crystal	space group	method	result
Al8N5P3	P3m1	PET-OMat-S (machine-learned potential)	single-crystal elastic constant C44 40.15 GPa; Voigt-Reuss-Hill Poisson ratio ν_VRH 0.308; empirically estimated Vickers hardness 8.147 GPa; polycrystalline longitudinal sound velocity 8.273 km s⁻¹; shear sound speed (polycrystalline) 4.354 km s⁻¹; elastic-constant Debye temperature TD 604.1 K
ordered K₀.₅Na₀.₅AgSe	P3̄m1	PBEsol	single-crystal elastic constant C44 13.54 GPa; Voigt-Reuss-Hill Poisson ratio ν_VRH 0.296; polycrystalline longitudinal sound velocity 3.305 km s⁻¹; shear sound speed (polycrystalline) 1.780 km s⁻¹; elastic-constant Debye temperature TD 205.0 K
As1 B1 Si2	I4̄2d	LDA	single-crystal elastic constant C44 106.0 GPa; Voigt-Reuss-Hill Poisson ratio ν_VRH 0.202; empirically estimated Vickers hardness 13.03 GPa; polycrystalline longitudinal sound velocity 7.888 km s⁻¹; shear sound speed (polycrystalline) 4.818 km s⁻¹; elastic-constant Debye temperature TD 630.7 K
ordered Sn₀.₂Ge₀.₈	R3m	GFN1-xTB (tight binding)	single-crystal elastic constant C44 25.43 GPa; Voigt-Reuss-Hill Poisson ratio ν_VRH 0.325; empirically estimated Vickers hardness 3.904 GPa; polycrystalline longitudinal sound velocity 4.355 km s⁻¹; shear sound speed (polycrystalline) 2.218 km s⁻¹; elastic-constant Debye temperature TD 250.2 K
As5 Ga6 Sb1	P3m1	GFN1-xTB (tight binding)	single-crystal elastic constant C44 22.01 GPa; Voigt-Reuss-Hill Poisson ratio ν_VRH 0.303; empirically estimated Vickers hardness 3.854 GPa; polycrystalline longitudinal sound velocity 4.214 km s⁻¹; shear sound speed (polycrystalline) 2.241 km s⁻¹; elastic-constant Debye temperature TD 255.3 K
ordered In₀.₆Ga₀.₄As₀.₈Sb₀.₂	R3m	PBEsol	single-crystal elastic constant C44 24.48 GPa; Voigt-Reuss-Hill Poisson ratio ν_VRH 0.285; empirically estimated Vickers hardness 4.175 GPa; polycrystalline longitudinal sound velocity 4.080 km s⁻¹; shear sound speed (polycrystalline) 2.235 km s⁻¹; elastic-constant Debye temperature TD 246.8 K
C2 Mo1 N2 Nb3	P4/mmm	PET-OMat-S (machine-learned potential)	single-crystal elastic constant C44 84.59 GPa; Voigt-Reuss-Hill Poisson ratio ν_VRH 0.315; polycrystalline longitudinal sound velocity 7.646 km s⁻¹; shear sound speed (polycrystalline) 3.974 km s⁻¹; elastic-constant Debye temperature TD 595.5 K
Al3 O7 P1	R3m	SevenNet-0 (machine-learned potential)	single-crystal elastic constant C44 73.05 GPa; Voigt-Reuss-Hill Poisson ratio ν_VRH 0.293; polycrystalline longitudinal sound velocity 9.107 km s⁻¹; shear sound speed (polycrystalline) 4.931 km s⁻¹; elastic-constant Debye temperature TD 749.9 K
Br6 Hf1 Rb2	I4/m	PET-OMat-S (machine-learned potential)	single-crystal elastic constant C44 2.86 GPa; Voigt-Reuss-Hill Poisson ratio ν_VRH 0.330; polycrystalline longitudinal sound velocity 1.627 km s⁻¹; shear sound speed (polycrystalline) 0.820 km s⁻¹; elastic-constant Debye temperature TD 81.92 K
Mg4 Sb1 Sn1	P4/mmm	MACE-MPA-0 (machine-learned potential)	single-crystal elastic constant C44 10.34 GPa; Voigt-Reuss-Hill Poisson ratio ν_VRH 0.376; polycrystalline longitudinal sound velocity 3.931 km s⁻¹; shear sound speed (polycrystalline) 1.754 km s⁻¹; elastic-constant Debye temperature TD 198.0 K
Ga1 In1 Sr1 Zn2	I4mm	PET-MAD-S 1.6 (machine-learned potential)	single-crystal elastic constant C44 17.85 GPa; Voigt-Reuss-Hill Poisson ratio ν_VRH 0.314; polycrystalline longitudinal sound velocity 3.688 km s⁻¹; shear sound speed (polycrystalline) 1.921 km s⁻¹; elastic-constant Debye temperature TD 228.3 K
C1 Ge8 Si7	R3m	PBEsol	single-crystal elastic constant C44 51.20 GPa; Voigt-Reuss-Hill Poisson ratio ν_VRH 0.232; empirically estimated Vickers hardness 8.326 GPa; polycrystalline longitudinal sound velocity 6.237 km s⁻¹; shear sound speed (polycrystalline) 3.683 km s⁻¹; elastic-constant Debye temperature TD 446.4 K
TiTaCN	R-3m	PET-OMAD-S (machine-learned potential)	single-crystal elastic constant C44 197.2 GPa; Voigt-Reuss-Hill Poisson ratio ν_VRH 0.250; polycrystalline longitudinal sound velocity 6.910 km s⁻¹; shear sound speed (polycrystalline) 3.990 km s⁻¹; elastic-constant Debye temperature TD 607.7 K
ordered CsK₀.₅Rb₀.₅Te	P4̄m2	MACE-MPA-0 (machine-learned potential)	single-crystal elastic constant C44 2.18 GPa; Voigt-Reuss-Hill Poisson ratio ν_VRH 0.375; polycrystalline longitudinal sound velocity 2.213 km s⁻¹; shear sound speed (polycrystalline) 0.989 km s⁻¹; elastic-constant Debye temperature TD 87.70 K
C4 Ge3 Ti1	P3m1	PET-OMAD-S (machine-learned potential)	single-crystal elastic constant C44 60.34 GPa; Voigt-Reuss-Hill Poisson ratio ν_VRH 0.271; polycrystalline longitudinal sound velocity 7.437 km s⁻¹; shear sound speed (polycrystalline) 4.171 km s⁻¹; elastic-constant Debye temperature TD 600.5 K
Ag2HgGeTe4	I-42m	PET-OMat-S (machine-learned potential)	single-crystal elastic constant C44 19.10 GPa; Voigt-Reuss-Hill Poisson ratio ν_VRH 0.349; polycrystalline longitudinal sound velocity 2.949 km s⁻¹; shear sound speed (polycrystalline) 1.421 km s⁻¹; elastic-constant Debye temperature TD 147.8 K
K2 Na1 O9 Ta3	P3̄m1	MACE-MPA-0 (machine-learned potential)	single-crystal elastic constant C44 129.9 GPa; Voigt-Reuss-Hill Poisson ratio ν_VRH 0.247; polycrystalline longitudinal sound velocity 6.937 km s⁻¹; shear sound speed (polycrystalline) 4.023 km s⁻¹; elastic-constant Debye temperature TD 566.1 K
Ge1 Pb3 Si10	R3m	MACE-MPA-0 (machine-learned potential)	single-crystal elastic constant C44 6.31 GPa; Voigt-Reuss-Hill Poisson ratio ν_VRH 0.385
Al3BN2As2	P3m1	MACE-MPA-0 (machine-learned potential)	single-crystal elastic constant C44 49.89 GPa; Voigt-Reuss-Hill Poisson ratio ν_VRH 0.306; polycrystalline longitudinal sound velocity 6.785 km s⁻¹; shear sound speed (polycrystalline) 3.585 km s⁻¹; elastic-constant Debye temperature TD 491.1 K
B1 Ba2 Cl1 O3	P3̄m1	MACE-MPA-0 (machine-learned potential)	single-crystal elastic constant C44 14.08 GPa; maximum zone-centre phonon frequency ω_max of the modelled cell 1165 cm-1; Voigt-Reuss-Hill Poisson ratio ν_VRH 0.299; polycrystalline longitudinal sound velocity 4.087 km s⁻¹; shear sound speed (polycrystalline) 2.189 km s⁻¹; elastic-constant Debye temperature TD 264.9 K
Ga1 Mg1 Ni2	P4/mmm	SevenNet-l3i5 (machine-learned potential)	single-crystal elastic constant C44 63.41 GPa; Voigt-Reuss-Hill Poisson ratio ν_VRH 0.373; polycrystalline longitudinal sound velocity 5.309 km s⁻¹; shear sound speed (polycrystalline) 2.392 km s⁻¹; elastic-constant Debye temperature TD 341.9 K
Ga1 Sb1 Si1	P3̄m1	HSE06	single-crystal elastic constant C44 38.15 GPa; Voigt-Reuss-Hill Poisson ratio ν_VRH 0.228; empirically estimated Vickers hardness 6.333 GPa; polycrystalline longitudinal sound velocity 5.024 km s⁻¹; shear sound speed (polycrystalline) 2.982 km s⁻¹; elastic-constant Debye temperature TD 332.9 K
Be1 Mg3 S2 Se2	R3m	PET-MAD-S 1.6 (machine-learned potential)	single-crystal elastic constant C44 16.84 GPa; Voigt-Reuss-Hill Poisson ratio ν_VRH 0.350; polycrystalline longitudinal sound velocity 5.348 km s⁻¹; shear sound speed (polycrystalline) 2.568 km s⁻¹; elastic-constant Debye temperature TD 305.3 K
B1 Ga4 P4 Sb1	R3m	PET-MAD-S 1.6 (machine-learned potential)	single-crystal elastic constant C44 46.49 GPa; Voigt-Reuss-Hill Poisson ratio ν_VRH 0.252; empirically estimated Vickers hardness 7.084 GPa; polycrystalline longitudinal sound velocity 5.633 km s⁻¹; shear sound speed (polycrystalline) 3.242 km s⁻¹; elastic-constant Debye temperature TD 395.4 K